{"formula": "IrV3N", "sg": "Cmcm", "xc": "DFT (r2SCAN)", "electrons per atom (filled shells, V 3d)": 3.8, "band centre from the Fermi level (filled shells, V 3d) [eV]": -2.39, "electrons per atom (filled shells, Ir 5d)": 7.9, "band centre from the Fermi level (filled shells, Ir 5d) [eV]": -3.72, "electrons per atom (filled shells, N 2p)": 4.1, "band centre from the Fermi level (filled shells, N 2p) [eV]": -6.43}
{"formula": "NpB3H12", "sg": "Fm-3c", "xc": "DFT (r2SCAN)", "electrons per atom (filled shells, Np 6d)": 1.6, "band centre from the valence band top (filled shells, Np 6d) [eV]": -5.25, "electrons per atom (filled shells, Np 5f)": 4.3, "band centre from the valence band top (filled shells, Np 5f) [eV]": -0.12, "electrons per atom (filled shells, B 2p)": 2.6, "band centre from the valence band top (filled shells, B 2p) [eV]": -4.09}
{"formula": "Y2Rh3Ga5", "sg": "Ibam", "xc": "DFT (r2SCAN)", "electrons per atom (filled shells, Y 4d)": 2.0, "band centre from the Fermi level (filled shells, Y 4d) [eV]": -2.47, "electrons per atom (filled shells, Rh 4d)": 8.3, "band centre from the Fermi level (filled shells, Rh 4d) [eV]": -2.60, "electrons per atom (filled shells, Ga 4s)": 1.1, "band centre from the Fermi level (filled shells, Ga 4s) [eV]": -6.71}
{"formula": "In6AuSr2", "sg": "P-3m1", "xc": "DFT (r2SCAN)", "electrons per atom (filled shells, Au 5d)": 9.6, "band centre from the Fermi level (filled shells, Au 5d) [eV]": -4.76, "electrons per atom (filled shells, In 5s)": 1.3, "band centre from the Fermi level (filled shells, In 5s) [eV]": -5.25, "electrons per atom (filled shells, In 5p)": 2.2, "band centre from the Fermi level (filled shells, In 5p) [eV]": -2.72}
{"formula": "BaNi", "sg": "Cmcm", "xc": "DFT (r2SCAN)", "electrons per atom (filled shells, Ba 5p)": 6.0, "band centre from the Fermi level (filled shells, Ba 5p) [eV]": -14.10, "electrons per atom (filled shells, Ni 3d)": 9.1, "band centre from the Fermi level (filled shells, Ni 3d) [eV]": -1.65}
{"formula": "Ba3TaN3Cl2", "sg": "P63cm", "xc": "DFT (r2SCAN)", "electrons per atom (filled shells, Ba 5p)": 6.0, "band centre from the valence band top (filled shells, Ba 5p) [eV]": -12.44, "electrons per atom (filled shells, Ta 5d)": 3.1, "band centre from the valence band top (filled shells, Ta 5d) [eV]": -2.51, "electrons per atom (filled shells, N 2p)": 4.4, "band centre from the valence band top (filled shells, N 2p) [eV]": -1.54}
{"formula": "TlNa2SbF6", "sg": "R3", "xc": "DFT (r2SCAN)", "electrons per atom (filled shells, Tl 6s)": 1.9, "band centre from the valence band top (filled shells, Tl 6s) [eV]": -2.25, "electrons per atom (filled shells, Tl 6p)": 0.4, "band centre from the valence band top (filled shells, Tl 6p) [eV]": -2.98, "electrons per atom (filled shells, Sb 5s)": 1.6, "band centre from the valence band top (filled shells, Sb 5s) [eV]": -5.51}
{"formula": "InCoLa2O6", "sg": "P2_1/c", "xc": "r2SCAN+U", "electrons per atom (filled shells, La 5d)": 1.1, "band centre from the valence band top (filled shells, La 5d) [eV]": -2.55, "electrons per atom (filled shells, La 4f)": 0.2, "band centre from the valence band top (filled shells, La 4f) [eV]": -1.70, "electrons per atom (filled shells, Co 3d)": 7.1, "band centre from the valence band top (filled shells, Co 3d) [eV]": -1.85}
{"formula": "YLa5Se6", "sg": "C2/m", "xc": "r2SCAN+rVV10", "electrons per atom (filled shells, La 5d)": 2.2, "electrons per atom (filled shells, La 4f)": 0.2, "band centre from the Fermi level (filled shells, La 4f) [eV]": -2.26, "electrons per atom (filled shells, Y 4d)": 2.0, "electrons per atom (filled shells, Se 4p)": 4.5, "band centre from the Fermi level (filled shells, Se 4p) [eV]": -4.58}
{"formula": "AgYbSb", "sg": "Pnma", "xc": "DFT (r2SCAN)", "electrons per atom (filled shells, Yb 5d)": 1.8, "electrons per atom (filled shells, Yb 4f)": 13.8, "band centre from the Fermi level (filled shells, Yb 4f) [eV]": -0.24, "electrons per atom (filled shells, Ag 4d)": 9.8, "band centre from the Fermi level (filled shells, Ag 4d) [eV]": -5.63, "electrons per atom (filled shells, Sb 5s)": 1.4}
{"formula": "Ti4CAs2P", "sg": "P-3m1", "xc": "DFT (r2SCAN)", "electrons per atom (filled shells, Ti 3d)": 2.9, "band centre from the Fermi level (filled shells, Ti 3d) [eV]": -2.54, "electrons per atom (filled shells, C 2p)": 3.4, "band centre from the Fermi level (filled shells, C 2p) [eV]": -3.06, "electrons per atom (filled shells, As 4s)": 1.6, "band centre from the Fermi level (filled shells, As 4s) [eV]": -11.22}
{"formula": "tetragonal magnesium cobalt hydride", "xc": "DFT (r2SCAN)", "electrons per atom (filled shells, Co 3d)": 8.2, "band centre from the valence band top (filled shells, Co 3d) [eV]": -2.53, "electrons per atom (filled shells, H 1s)": 1.4, "band centre from the valence band top (filled shells, H 1s) [eV]": -5.78}
{"formula": "CsCl-type ZnGd", "xc": "DFT (r2SCAN)", "electrons per atom (filled shells, Gd 5d)": 2.7, "band centre from the Fermi level (filled shells, Gd 5d) [eV]": -1.64, "electrons per atom (filled shells, Gd 4f)": 7.0, "band centre from the Fermi level (filled shells, Gd 4f) [eV]": -5.37, "electrons per atom (filled shells, Zn 3d)": 9.9, "band centre from the Fermi level (filled shells, Zn 3d) [eV]": -7.18}
{"formula": "ZrScPTe", "sg": "R3m", "xc": "DFT (r2SCAN)", "electrons per atom (filled shells, Sc 3d)": 2.0, "band centre from the Fermi level (filled shells, Sc 3d) [eV]": -2.58, "electrons per atom (filled shells, Zr 4d)": 3.2, "band centre from the Fermi level (filled shells, Zr 4d) [eV]": -3.14, "electrons per atom (filled shells, P 3p)": 3.9, "band centre from the Fermi level (filled shells, P 3p) [eV]": -3.99}
{"formula": "Ru2NiB2", "sg": "P4/mbm", "xc": "DFT (r2SCAN)", "electrons per atom (filled shells, Ni 3d)": 8.7, "band centre from the Fermi level (filled shells, Ni 3d) [eV]": -2.55, "electrons per atom (filled shells, Ru 4d)": 7.2, "band centre from the Fermi level (filled shells, Ru 4d) [eV]": -3.61, "electrons per atom (filled shells, B 2p)": 2.5, "band centre from the Fermi level (filled shells, B 2p) [eV]": -5.44}
{"formula": "calcium sulfoaluminate", "sg": "I-4", "xc": "DFT (r2SCAN)", "electrons per atom (filled shells, Al 3p)": 0.7, "band centre from the valence band top (filled shells, Al 3p) [eV]": -2.56, "electrons per atom (filled shells, S 3p)": 1.2, "band centre from the valence band top (filled shells, S 3p) [eV]": -5.88, "electrons per atom (filled shells, O 2p)": 5.2, "band centre from the valence band top (filled shells, O 2p) [eV]": -1.77}
{"formula": "CaBiO4CF", "sg": "Pcca", "xc": "DFT (r2SCAN)", "electrons per atom (filled shells, Bi 6s)": 1.8, "band centre from the valence band top (filled shells, Bi 6s) [eV]": -8.63, "electrons per atom (filled shells, Bi 6p)": 1.3, "band centre from the valence band top (filled shells, Bi 6p) [eV]": -3.75, "electrons per atom (filled shells, C 2p)": 1.4, "band centre from the valence band top (filled shells, C 2p) [eV]": -5.94}
{"formula": "PtPd3Sr2As4", "sg": "P-4m2", "xc": "DFT (r2SCAN)", "electrons per atom (filled shells, As 4p)": 3.8, "band centre from the Fermi level (filled shells, As 4p) [eV]": -3.71}
{"formula": "K6FeBr8", "sg": "I4/mmm", "xc": "r2SCAN+U+rVV10", "electrons per atom (filled shells, K 3p)": 6.0, "band centre from the valence band top (filled shells, K 3p) [eV]": -12.30, "electrons per atom (filled shells, Fe 3d)": 6.2, "band centre from the valence band top (filled shells, Fe 3d) [eV]": -3.47, "electrons per atom (filled shells, Br 4p)": 5.7, "band centre from the valence band top (filled shells, Br 4p) [eV]": -1.47}
{"formula": "copper germanium sulfide", "sg": "P31m", "xc": "DFT (r2SCAN)", "electrons per atom (filled shells, Cu 3d)": 9.7, "band centre from the Fermi level (filled shells, Cu 3d) [eV]": -2.58, "electrons per atom (filled shells, Ge 4s)": 1.4, "band centre from the Fermi level (filled shells, Ge 4s) [eV]": -10.81, "electrons per atom (filled shells, Ge 4p)": 2.1, "electrons per atom (filled shells, S 3p)": 4.7}
{"formula": "C12H13N3O2S", "sg": "P-1", "xc": "r2SCAN+rVV10", "electrons per atom (filled shells, C 2p)": 2.8, "band centre from the valence band top (filled shells, C 2p) [eV]": -5.06, "electrons per atom (filled shells, H 1s)": 0.6, "band centre from the valence band top (filled shells, H 1s) [eV]": -6.14, "electrons per atom (filled shells, O 2p)": 4.8, "band centre from the valence band top (filled shells, O 2p) [eV]": -4.05}
{"formula": "KP2Po", "sg": "P2_1/m", "xc": "r2SCAN+rVV10", "electrons per atom (filled shells, K 3p)": 6.0, "band centre from the valence band top (filled shells, K 3p) [eV]": -13.95, "electrons per atom (filled shells, P 3p)": 3.4, "band centre from the valence band top (filled shells, P 3p) [eV]": -4.09, "electrons per atom (filled shells, Po 6p)": 4.5, "band centre from the valence band top (filled shells, Po 6p) [eV]": -1.37}
{"formula": "AgMg3Ba2Ge4", "sg": "P-4m2", "xc": "DFT (r2SCAN)", "electrons per atom (filled shells, Ge 4p)": 3.8, "band centre from the Fermi level (filled shells, Ge 4p) [eV]": -1.87}
{"formula": "Zn2Fe6B", "sg": "Fm-3m", "xc": "DFT (r2SCAN)", "electrons per atom (filled shells, Fe 3d)": 6.8, "band centre from the Fermi level (filled shells, Fe 3d) [eV]": -2.81, "electrons per atom (filled shells, Zn 3d)": 10, "band centre from the Fermi level (filled shells, Zn 3d) [eV]": -7.43, "electrons per atom (filled shells, B 2p)": 2.9, "band centre from the Fermi level (filled shells, B 2p) [eV]": -4.48}
{"formula": "Hf2AuB2", "sg": "Cmmm", "xc": "DFT (r2SCAN)", "electrons per atom (filled shells, Hf 5d)": 3.0, "band centre from the Fermi level (filled shells, Hf 5d) [eV]": -2.97, "electrons per atom (filled shells, Au 5d)": 9.5, "band centre from the Fermi level (filled shells, Au 5d) [eV]": -5.21, "electrons per atom (filled shells, B 2p)": 2.6, "band centre from the Fermi level (filled shells, B 2p) [eV]": -4.22}
{"formula": "NaSm3GeS7", "sg": "P63", "xc": "DFT (r2SCAN)", "electrons per atom (filled shells, Sm 5d)": 1.8, "electrons per atom (filled shells, Ge 4s)": 1.2, "band centre from the valence band top (filled shells, Ge 4s) [eV]": -9.92, "electrons per atom (filled shells, Ge 4p)": 2.1, "electrons per atom (filled shells, S 3p)": 4.7, "band centre from the valence band top (filled shells, S 3p) [eV]": -1.99}
{"formula": "AuAgTiZr", "sg": "P4mm", "xc": "DFT (r2SCAN)", "electrons per atom (filled shells, Zr 4d)": 3.2, "band centre from the Fermi level (filled shells, Zr 4d) [eV]": -1.91, "electrons per atom (filled shells, Ti 3d)": 2.9, "band centre from the Fermi level (filled shells, Ti 3d) [eV]": -1.20, "electrons per atom (filled shells, Ag 4d)": 9.7, "band centre from the Fermi level (filled shells, Ag 4d) [eV]": -5.23}
{"formula": "Ca2Nb2O7", "sg": "Cmc21", "xc": "DFT (r2SCAN)", "electrons per atom (filled shells, Nb 4d)": 2.6, "band centre from the valence band top (filled shells, Nb 4d) [eV]": -3.48, "electrons per atom (filled shells, O 2p)": 5.0, "band centre from the valence band top (filled shells, O 2p) [eV]": -2.01}
{"formula": "CsFeF4", "sg": "P4/nmm", "xc": "r2SCAN+U", "electrons per atom (filled shells, Cs 5p)": 6.0, "band centre from the valence band top (filled shells, Cs 5p) [eV]": -4.96, "electrons per atom (filled shells, Fe 3d)": 5.5, "band centre from the valence band top (filled shells, Fe 3d) [eV]": -5.16, "electrons per atom (filled shells, F 2p)": 5.7, "band centre from the valence band top (filled shells, F 2p) [eV]": -2.16}
{"formula": "Ag2SrGeSe2S2", "sg": "C2", "xc": "DFT (r2SCAN)", "electrons per atom (filled shells, Ag 4d)": 9.8, "band centre from the valence band top (filled shells, Ag 4d) [eV]": -4.39, "electrons per atom (filled shells, Ge 4s)": 1.2, "band centre from the valence band top (filled shells, Ge 4s) [eV]": -11.15, "electrons per atom (filled shells, Ge 4p)": 2.2, "electrons per atom (filled shells, Se 4p)": 4.8}
{"formula": "CsB3S5", "sg": "P2_12_12_1", "xc": "DFT (r2SCAN)", "electrons per atom (filled shells, Cs 5p)": 6.0, "band centre from the valence band top (filled shells, Cs 5p) [eV]": -7.75, "electrons per atom (filled shells, B 2p)": 2.3, "electrons per atom (filled shells, S 3p)": 4.4, "band centre from the valence band top (filled shells, S 3p) [eV]": -2.66}
{"formula": "PtNiSi", "sg": "Pnma", "xc": "DFT (r2SCAN)", "electrons per atom (filled shells, Ni 3d)": 8.9, "band centre from the Fermi level (filled shells, Ni 3d) [eV]": -2.39, "electrons per atom (filled shells, Pt 5d)": 9.0, "band centre from the Fermi level (filled shells, Pt 5d) [eV]": -4.66, "electrons per atom (filled shells, Si 3p)": 3.0, "band centre from the Fermi level (filled shells, Si 3p) [eV]": -5.14}